Simulation summary

Crystal  Case  Method  Remark  Result
4H-SiC  defect pair of B substituting for C and vanadium substituting for Si, energetically preferred configuration in each charge state  DFT (r2SCAN)  the pair may not be bound; not checked against measurements  relaxation volume (charge -2, Fermi level at the valence band top) 10.6 Å³; relaxation volume (charge -2, Fermi level at the conduction band bottom) 9.9 Å³; slope of the formation energy with tensile biaxial strain in the (001) plane (charge -2, Fermi level at the valence band top) -299 meV/%; slope of the formation energy with tensile strain under uniaxial stress along [100] (charge -2, Fermi level at the valence band top) -120 meV/%
monoclinic HfO2  S_O–Zr_Hf complex, energetically preferred configuration in each charge state  hybrid DFT (HSE06)  not checked against measurements  relaxation volume (charge -1, Fermi level at the valence band top) 7.0 Å³; relaxation volume (charge -1, Fermi level at the conduction band bottom) 6.9 Å³